Simulation summary

CuZn [Pm-3m, #221], (111) facet, 16.9 Å slab, with a stepped cut in a cell of 4.13 × 7.15 Å, for the outermost Cu atom
functional: DFT (r2SCAN)
remark: may depend on the slab's thickness
QTAIM atomic charge: -0.13 e
d_min(Cu-Zn): 2.383 Å

amorphous Si3N4 functionalized with NH2 (4.3/nm²) and NH (4.3/nm²), etch step (*N)2(*NH)Si(NH2) + HF(g) + NH3(g) → (*N)(*NH)SiF(NH2) + *NH + NH3(g) (HF breaking the Si-N back bond (to *N), with NH3 as the proton's relay), at the Si that starts bonded to N at 1.71, N at 1.71, N at 1.81 and N at 1.85 Å, whose 1.81 Å bond breaks, 1.16 nm² cell
functional: transition-state theory on RPBE//r2SCAN+rVV10
remark: r2SCAN+rVV10 missed its lab check on barriers; a lower path may exist; a proton is already shared or passed in the adsorbed state; its edge-sharing tetrahedra may be unusually reactive; one patch of a glass that a learned potential made; one site of one small amorphous model; the surface is metastable, as it has a lower form
decadic logarithm of the barrier-crossing rate constant in s⁻¹ from the adsorbed state at 25 °C: -24.8
decadic logarithm of the barrier-crossing rate constant in s⁻¹ from the adsorbed state at 250 °C: -8.3
decadic logarithm of the barrier-crossing rate constant in s⁻¹ from the adsorbed state at 600 °C: 0.6

Ru2Al3 [I4/mmm, #139], Si at the Al position, the lowest of the inequivalent sites, rich limits set by the pure elements or spontaneous vacancies, ignoring other compounds
functional: RPBE on r2SCAN geometries
remark: not checked against measurements
solution energy of Si under Ru-rich conditions, relative to bulk Si: -1.33 eV
solution energy of Si under Al-rich conditions, relative to bulk Si: -0.21 eV

reaction HfH(cyclo[CCHCHCHCH])CpCl* → Hf(cyclo[CCHCHCHCH])CpCl* + H* on Hf/N-terminated HfN(100)
functional: harmonic transition-state theory on r2SCAN+rVV10//rev-vdW-DF2
remark: the same calculation in rev-vdW-DF2 missed its lab check on barriers
log10 k_fwd (s⁻¹) at 200 °C: 5.1
log10 k_fwd (s⁻¹) at 300 °C: 6.5
log10 k_fwd (s⁻¹) at 400 °C: 7.6
log₁₀(k_−1/s⁻¹), reverse step, per site with θ = 1 for each reacting adsorbate, T = 300 °C: 9.3